Calculated properties

Compound, Space group, System, Method, Remark, Calculated band-gap energy [eV]
InBi, P42/mnm, lattice fixed to that of InSb, M06-2X, "doubtful: the run may have ended in a false, metastable or unconverged electronic or spin state", 0.99
NiCN2, R-3m, "-4.5% biaxial strain in the (0001) plane, other dimensions held", evGW0@r2SCAN, -, 3.02